Calculated properties

1. ErCu4Au (F-43m), (111) surface, ending in 3 Cu over Au: r2SCAN electron work function 4.3 eV
2. skutterudite-type NiSb3(211) surface, top layer Sb, then half a layer of Sb and Ni2Sb2: r2SCAN electron work function 4.5 eV
3. Ti2Cu3 (P4/nmm), (100) surface, ending in Ti2Cu3 over Ti2Cu3: r2SCAN electron work function 3.9 eV
4. cesium-I(211) surface, top layer half a layer of Cs, then Cs: r2SCAN electron work function 2.0 eV; vs experimental value: Cs (Im-3m): work function 1.9 eV (value at 0 K)
5. Y2Ir5B4 (Fmmm), (010) surface, ending in half a plane of Y2Ir over 2 B: r2SCAN electron work function 3.6 eV
6. Y3Ag2Al7 (R-3m), (0001) surface, ending in YAg2 over 3 Al: r2SCAN electron work function 4.1 eV
7. Al3Ba4Ge5(10-14) surface (P-6m2), top layer AlGe3, then 4 Ba: r2SCAN electron work function 3.3 eV
8. Fe3Mn5(110) surface (Cmmm), top layer Fe, then Mn: r2SCAN electron work function 3.8 eV
9. AlZnNb(101) surface (Imma), top layer ZnAl2, then Nb: r2SCAN electron work function 4.6 eV
10. CdPd5P(101) surface (P4/mmm), top layer Pd, then Pd and Pd: r2SCAN electron work function 4.5 eV
11. Pd4Y3(10-11) surface (R-3), top layer Pd, then Y, Y, Pd and Pd: r2SCAN electron work function 3.3 eV
12. Pt2SmSi2(001) surface (P4/nmm), top layer Sm, then Pt: r2SCAN electron work function 2.7 eV